Calculated properties

trigonal Ti5NbC3N3 (P3m1, trigonal), point defect Vac_Ti⁰ (site 4 of 5), calculated in a cell of 48 atoms / HSE / density of states within about 0.4 eV of the Fermi energy: 0.249 states/eV per atom
rhombohedral Al7P2As3Sb2 (R3m, rhombohedral), point defect Al_i⁰, calculated in a cell of 56 atoms / r2SCAN+D3(BJ) (remark: doubtful) / total magnetization of the cell: 0.333 μB / largest on-site spin moment: 0.071 μB